BEEF-vdW predicts that tetragonal SrAuIn2Ge (I4mm) has a density of states within about 0.2 eV of the Fermi energy of 0.280 states/eV per atom.